We ran HSEsol+SOC on AgAu₂In (100) in I-4m2, no. 119 (8.2 Å thick) (remark: doubtful) and found that its DOS near E_F (about ±0.2 eV) is 0.320 states/eV per atom. When Ca₂LaZn₃ (110) in P4/mmm, no. 123 (10.2 Å thick) is calculated with GGA-PBEsol, the DOS near E_F (about ±0.2 eV) is 0.947 states/eV per atom. When the (110) surface of Co2Pd2Ni3 in Imm2 (10.4 Å film) is calculated with r2SCAN+rVV10, the DOS near E_F (about ±0.2 eV) is 0.872 states/eV per atom, the electron spin polarization in an energy window around E_F is -68.31 % and the largest local magnetic moment (spin contribution) is 2.178 Bohr magnetons. We ran HSEsol on AgIrMoW (001) in Pmma, no. 51 (9.8 Å thick) and found that its DOS near E_F (about ±0.2 eV) is 0.730 states/eV per atom. We ran HSE06 on the (11-20) surface of LaAu2AgAl2 in P-3m1 (11.0 Å film) and found that its DOS near E_F (about ±0.2 eV) is 0.404 states/eV per atom. We ran HSE06 on AgGaSr₂ (010) in Amm2, no. 38 (6.8 Å thick) and found that its DOS near E_F (about ±0.2 eV) is 0.630 states/eV per atom. We ran N12 on Mg₅Pt₃ (101) in I4/mcm, no. 140 (7.0 Å thick) (remark: doubtful) and found that its DOS near E_F (about ±0.2 eV) is 0.380 states/eV per atom. When Co₄MnNi₄ (100) in I4/mmm, no. 139 (14.8 Å thick) is calculated with HSE12, the DOS near E_F (about ±0.2 eV) is 0.147 states/eV per atom, the electron spin polarization in an energy window around E_F is 46.47 % and the largest local magnetic moment (spin contribution) is 3.970 Bohr magnetons. When a (100) film of Nb8V2Mo (about 8 Å thick (on the ordered crystal's own axes), with Ta for the outermost V) is calculated with mBEEF, the DOS near E_F (about ±0.2 eV) is 1.060 states/eV per atom. When Ag₂Ba₃Sn₂ (010) in C2/m, no. 12 (9.9 Å thick) is calculated with r2SCAN+SOC, the DOS near E_F (about ±0.2 eV) is 0.573 states/eV per atom. We ran GGA-PBEsol on H₂PdZr₂ (100) in I4/mmm, no. 139 (9.5 Å thick) and found that its DOS near E_F (about ±0.2 eV) is 0.728 states/eV per atom. We ran HSEsol on CaCoGe₂Mn (100) in I-4m2, no. 119 (3.9 Å thick) and found that its DOS near E_F (about ±0.2 eV) is 0.257 states/eV per atom, its electron spin polarization in an energy window around E_F is 79.48 % and its largest local magnetic moment (spin contribution) is 4.060 Bohr magnetons. When the (110) surface of Hf5MnRh4 in P4/mmm (9.0 Å film) is calculated with GGA-PBEsol, the DOS near E_F (about ±0.2 eV) is 0.716 states/eV per atom, the electron spin polarization in an energy window around E_F is -26.09 % and the largest local magnetic moment (spin contribution) is 1.947 Bohr magnetons. We ran LDA on CrLaOSe₂ (010) in C2/m, no. 12 (7.7 Å thick) and found that its DOS near E_F (about ±0.2 eV) is 0.157 states/eV per atom, its electron spin polarization in an energy window around E_F is 99.96 % and its largest local magnetic moment (spin contribution) is 3.776 Bohr magnetons. We ran HSE12 on Be6NiZn in R-3m and found that its DOS near E_F (about ±0.2 eV) is 0.148 states/eV per atom. We ran vdW-DF-cx on CTiV (110) in I4₁md, no. 109 (4.3 Å thick) and found that its DOS near E_F (about ±0.2 eV) is 0.720 states/eV per atom.